Simulation summary

With PBEsol (partly with r2SCAN force constants) + T-matrix and Boltzmann transport, we obtain for a substitutional silicon impurity at the zinc site in indium gallium zinc oxide in R3m (ordered model, q = +2, n_def = 1×10²⁰ cm⁻³, T = 300 K, BTE-RTA without phonon-carrier scattering) (remark: the same calculation in r2SCAN missed its lab check on dopants that give free carriers; the defect's scattering is probably a little low; the real, disordered material conducts heat much less well) a frequency below which phonons carry 50% of the heat of 1.3 THz and a phonon mean free path (MFP) at which cumulative κ reaches 50% of the total of 250 nm.